Compound	Symmetry	System	Theory	Remark	Result
freestanding (-111)-oriented monoclinic HfO2 (P21/c) thin film with a thickness of 6 cation layers	-	bare, doped with 1 N for O and 1 F for O per 44 Å² cell, dopants in the outermost cation layer	r²SCAN+rVV10	not checked against measurements	mean change on doping in the bond vectors of cation layer 1 (counted from the face near the dopants) 0.14 Å; mean change on doping in the bond vectors of cation layer 2 (counted from the face near the dopants) 0.04 Å; mean change on doping in the bond vectors of cation layer 3 (counted from the face near the dopants) 0.01 Å; mean change on doping in the bond vectors of cation layer 4 (counted from the face near the dopants) 0.00 Å; mean change on doping in the bond vectors of cation layer 5 (counted from the face near the dopants) 0.00 Å; mean change on doping in the bond vectors of cation layer 6 (counted from the face near the dopants) 0.00 Å
quartz (SiO2)	P3221, trigonal	B_Si-Zr_Si, charge 0, spin 1/2, about C1 symmetry, nucleus: Si with 4 O at 1.60 to 1.62 Å, 3.32 Å from the atom with the most spin	r²SCAN on HSE06 geometries	the isotropic part lacks core polarization	isotropic ²⁹Si hyperfine coupling a 0.86 MHz; axial ²⁹Si hyperfine coupling b (A∥ = a + 2b) -0.31 MHz
bare tetragonal SrTiO3(001), TiO2-ended	-	ordered monolayer of the amine C4H11N (R-NH2 → RNH2*, R = butyl), 4.95 molecules per nm², 3 per cell	BEEF-vdW on rev-vdW-DF2 geometries	this kind of calculation missed its lab check; such changes were mostly too negative	change in work function on coating (the step in the vacuum level, with no band bending) -2.85 eV
non-crystalline Ga-Zn oxide of metal composition Ga:Zn = 2:1	-	O atom (of a hydroxyl; neighbours Ga at 1.93 Å (which has 5 O), Ga at 2.09 Å (4 O); H at 0.973 Å; 0.97 Å from the defect) at interstitial H (charge -1; as a hydroxyl; nearest metals Ga at 2.4 Å, Ga at 2.5 Å, Ga at 2.6 Å, Ga at 2.8 Å and Zn at 3.0 Å)	r²SCAN ΔSCF	a learned potential made the glass; metals trap two of the electrons; includes a lasting rearrangement of the glass; without the cell's charged background, about 0.2 eV higher per unit of positive charge	core-level O 1s binding-energy shift (relative to its element's mean in the defect-free film) 0.36 eV
monoclinic ZrO2	P21/c	Hf on Zr's site next to La on Zr's site, charge 0, spin 1/2, about C1 symmetry, nucleus: Zr with 7 O at 2.04 to 2.25 Å, 3.19 Å from the atom with the most spin	PBEsol on HSE06 geometries	a lower, rearranged state exists	quadrupole coupling eQVzz/h of ⁹¹Zr -21.5 MHz; net spin on the atom (in its Voronoi cell) -0.003 electrons
non-crystalline In-Zn oxide of metal composition In:Zn = 1:2	-	Zn atom (bonded to 5 O; to 4 O without the defect; 3.85 Å from the defect) at an O vacancy (charge +2; the missing O was bonded to 1 In and 3 Zn; nearest metals Zn at 1.6 Å, Zn at 2.2 Å, Zn at 2.2 Å, In at 3.2 Å and In at 3.3 Å)	r2SCAN meta-GGA	not checked against measurements; a learned potential made the glass; includes a lasting rearrangement of the glass; without the cell's charged background, about 0.2 eV higher per unit of positive charge; with the core hole its sign may differ	initial-state Zn 1s binding-energy shift (relative to its element's mean in the defect-free film) -0.18 eV; initial-state Zn 1s binding-energy shift (relative to the same atom without the defect) 0.09 eV
amorphous oxide with a metal composition of In:Ga:Zn = 4:1:1	-	In atom (bonded to 6 O at 2.13 to 2.46 Å), defect-free, quenched sample 6	HSE06 on r²SCAN geometries	such values missed their lab check, which had only other elements; a learned potential made the glass	quadrupole coupling C_Q of ¹¹⁵In 210 MHz
reaction AlH2(EtCp)* → AlH2* + (EtCp)* on Al/Co-terminated CoAl(110)	-	-	harmonic transition-state theory on rev-vdW-DF2	this method missed its lab check on barriers; an adsorbate's ring lies on the surface, and has nearly left its metal; the saddle has no imaginary mode on a rigid slab	log10 of the forward rate constant in s⁻¹ (200 °C) 6.7; log10 of the forward rate constant in s⁻¹ (300 °C) 7.8; log10 of the forward rate constant in s⁻¹ (400 °C) 8.7
reaction Ru(PhEt)(chd)* → Ru(PhEt)* + chd* on Ru(10-15) precovered with 5.9 CO per nm²	-	1.69 nm² cell, PhEt: ethylbenzene, chd: 1,3-cyclohexadiene	r²SCAN+rVV10//rev-vdW-DF2	the same calculation in rev-vdW-DF2 missed its lab check on clean surfaces' barriers; a bond is so stretched that an adsorbate may be little more than its pieces; an adsorbate's ring lies on the surface, and has nearly left its metal; the barrier may be far too high, as the path may not begin at the reactant's lowest pose; the barrier may be far too high, as the top wasn't joined to the reactant; no saddle, as the path falls straight to the products	energy of the proposed path's top above the adsorbed reactant 0.90 eV
isolated Au adatom on Al(111) under 1.5% biaxial tensile strain	-	-	transition-state theory on r²SCAN+rVV10	not checked against measurements; only a scale, as the barrier is under 3 kT	rate per path of hopping in the easiest direction (250 °C) 8.3e+10 s⁻¹; rate per path of hopping in the easiest direction (400 °C) 1.6e+11 s⁻¹
glassy In2O3	-	O atom (bonded to 4 In at 2.10 to 2.33 Å) (the higher in coupling of 2 such), defect-free, quenched sample 5	r2SCAN meta-GGA	such values missed their lab check; a learned potential made the glass	quadrupole coupling C_Q of ¹⁷O 1.89 MHz; field-gradient asymmetry η 0.32
a-InGaZnO4 surface at a coverage of 6.9 OH/nm²	-	loss peak (mostly the O-H stretch of hydrogen-bonded OH bonded to Ga and In; the lower in wavenumber of 2 such) in the infrared difference spectrum (after less before, reacting groups only, field normal to the surface, 20 cm-1 line width) of the step O-H* + O-SiH2(NEt2)* → (O)2SiH2* + HNEt2 (earlier: SiH2(NEt2)2 binds at O-H and loses NEt2 as HNEt2), 1.2 nm² cell	r²SCAN+rVV10	such values missed their lab check in r2SCAN+rVV10; one small patch, and a learned potential made the glass; the product may have lower forms	harmonic wavenumber 3249 cm-1